First-principles data

According to r2SCAN+D3(BJ), SnAu₂H₈ [P1̄, #2] (ε_[100] = -1.6%, uniaxial) has a longest distance from Au to its first shell of neighbours of 2.008 Å and a mean transverse strain of 0.306 %. At the r2SCAN meta-GGA level, Sr4AuZn3 [Pmm2] (-2% biaxial strain in the (001) plane) shows a longest distance from Au to its first shell of neighbours of 2.683 Å and a strain normal to the (001) plane of 2.738 %.